| Crystal | Symmetry | Functional | Remark | Energy of mixing from CaPt3Al2 and CaPd3Al2 in the P6/mmm structure [meV/atom] |
|---|---|---|---|---|
| Ca₂Pd₃Pt₃Al₄ | Cmmm | DFT (LDA) | doubtful: the cell and its end members may not have kept one structure | -9.661 |